Simulation summary

When Al on B's site next to N on B's site in h-BN (space group P63/mmc) (at the measured lattice, charge -1, spin 1/2, about C1 symmetry, nucleus: B with 3 N at 1.48 to 1.50 Å, with the most spin) is calculated with r²SCAN on HSE06 geometries (remark: this charge is never the stable one; a lower, rearranged state exists), the nuclear quadrupole coupling constant of ¹¹B is 1.48 MHz and the N↑ − N↓ in the atom's Voronoi cell is 0.320 electrons.